compound	space group	system	functional	remark	result
NH on the Al/Rh-terminated (110) surface of RhAl	-	-	rev-vdW-DF2	-	shortest bond from adsorbate N to surface Al 1.89 Å; shortest bond from adsorbate N to surface Rh 2.34 Å; N-H bond length within the adsorbate 1.03 Å
gas-phase dissociation PGMEA → CH3OCH2CH(CH3)OCO + CH3	-	parent molecule: 1-methoxy-2-propyl acetate	ωB97M-V//ωB97X-D3(BJ)	not checked against measurements	bond dissociation energy at 0 K 4.04 eV
formation of MoO2N* and HCl* from MoO2(HCl)N* on the Mo/N-terminated (001) facet of β-phase Mo2N	-	-	optB88-vdW//rev-vdW-DF2	the same calculation in rev-vdW-DF2 missed its lab check; only an estimate, as no saddle converged; further bonds break past the saddle	activation barrier from the adsorbed reactant 0.02 eV
a-InGaZnO (In:Ga:Zn = 1:2:1)	-	Ga atom (bonded to 4 O at 1.81 to 1.92 Å) (the highest in coupling of 3 such), no defects, quench #2	r2SCAN with semicore states	such values missed their lab check; a learned potential made the glass	quadrupole coupling C_Q of ⁷¹Ga 19.8 MHz
clean TiN(100)	-	reaction RuO4 → RuO3* + O* at a full inhibitor layer of trimethoxy(propyl)silane (bound by Si(nPr)(OMe)3 → SiC5H13O2* + CH3O*; 1.7 per nm²), simulation cell cross-section 1.78 nm²	rev-vdW-DF2//r2SCAN+rVV10	not checked against measurements; other bonds change too	reaction energy (from the separated reactants to the adsorbed products) -10.20 eV
clean W(110)	-	reaction AlMe3 → AlMe2* + Me* (AlMe3 = trimethylaluminium), 1.13 nm² slab cell, gas phase at 10 Pa	transition-state theory on rev-vdW-DF2//r2SCAN+rVV10	this method missed its lab check on sticking probabilities; an upper limit; no saddle was found; other bonds change too	log10 of the net rate per site in s⁻¹, ignoring competing reactions (150 °C) 4.5; log10 of the net rate per site in s⁻¹, ignoring competing reactions (250 °C) 4.4; log10 of the net rate per site in s⁻¹, ignoring competing reactions (350 °C) 4.4; log10 of the net rate per site in s⁻¹, ignoring competing reactions (450 °C) 4.1
perovskite SrTiO3 with 2 Nb substituting for Ti and 1 Sr vacancy per 8 formula units	-	stress-free P2 cell, most stable ordering found, pseudocubic frame with a ≤ b ≤ c	DFT (PBEsol)	not checked against measurements; omits the quantum motion that keeps real SrTiO3 non-polar; includes local shifts around the defects	mean polar displacement of Ti along a 0.000 Å; mean polar displacement of Ti along b 0.000 Å; mean polar displacement of Ti along c 0.107 Å
4H-silicon carbide	-	S-for-C substitution (S_C), ground-state configuration in each charge state	DD-r2SCAN	not checked against measurements	relaxation volume (charge 0) 11.2 Å³; slope of the formation energy with tensile biaxial strain in the (001) plane (charge 0) -320 meV/%; slope of the formation energy with tensile strain under uniaxial stress along [100] (charge 0, minimum over orientations) -142 meV/%; slope of the formation energy with tensile strain under uniaxial stress along [100] (charge 0, maximum over orientations) -99 meV/%
superlattice built from repeated rutile TiO2/GeO2 (100) bilayers	-	5 cation layers alternating with 1, unstressed P2/m phase, parent rutile axes, single-domain state at 0 K, strain held fixed	r2SCAN+rVV10 with PBEsol's Born charges and ε∞	this method missed its lab check; undoped rutile TiO2 comes out much too soft	permittivity between fields of ±1 MV/cm (normal to the layers) 67.5; polarization induced by 1 MV/cm (normal to the layers) 5.89 μC/cm²; energy density stored at 1 MV/cm (normal to the layers) 2.93 J/cm³
diamond cubic Si	Fd-3m	Al on Si's site next to Ga on Si's site, charge -1, spin 1/2, about C3v symmetry, nucleus: Si with 3 Si at 2.34 to 2.35 Å and 1 Al at 2.41 Å, 4.04 Å from the atom with the most spin, mean of 3 alike	HSE06 hybrid DFT	-	net spin on the atom (in its Voronoi cell) 0.025 electrons; net s spin on the atom (in its PAW sphere) 0.001 electrons; net p spin on the atom (in its PAW sphere) 0.007 electrons; net d spin on the atom (in its PAW sphere) 0.002 electrons
a-InGaZnO (In:Ga:Zn = 1:3:2)	-	Ga atom (bonded to 4 O; 3.62 Å from the defect) at an O vacancy (charge +2; the missing O was bonded to 1 Ga and 2 Zn; nearest metals Zn at 2.4 Å, Zn at 2.6 Å, Ga at 2.8 Å, Ga at 3.4 Å and Ga at 3.4 Å)	r2SCAN meta-GGA	not checked against measurements; a learned potential made the glass; without the cell's charged background, about 0.2 eV higher per unit of positive charge; with the core hole its sign may differ	initial-state Ga 1s binding-energy shift (relative to its element's mean in the defect-free film) 0.21 eV; initial-state Ga 1s binding-energy shift (relative to the same atom without the defect) 0.08 eV
HCl/AlN(10-10) (2.2 molecules nm⁻² adsorbed on the clean surface)	-	0.93 nm^2 surface supercell	rev-vdW-DF2//r2SCAN+rVV10	-	shift of the vacuum level from the unmodified surface (against the potential deep in the slab) 0.92 eV